Simulation summary

## NaIrS2 in R3m, rhombohedral
GW (G0W0 from r²SCAN) results
theoretical band gap: 1.77 eV

## Na2YSbTe4 in P2/m
DD-r²SCANH results
theoretical band gap: 1.61 eV

## TiIrSi in Pnma
r²SCAN results
theoretical band gap: 0.00 eV

## LaBrClI in Pm, monoclinic, +3.38% shear strain between [100] and [010]
r²SCAN results
theoretical band gap: 2.99 eV

## GeNb3C3Sn in Pmm2, orthorhombic, +1.5% biaxial strain in the (001) plane, other dimensions held
HSE06 results
theoretical band gap: 0.00 eV

## BaNiIn in P-6m2, hexagonal
HSE06 results
theoretical band gap: 0.00 eV

## Ba3SrCu2O4Se2 in I4mm, tetragonal
HSE06 results
theoretical band gap: 0.00 eV

## ZrAuZn2 in Fm-3m, cubic, on the lattice of TiAuZn2
HSEsol+SOC results
theoretical band gap: 0.00 eV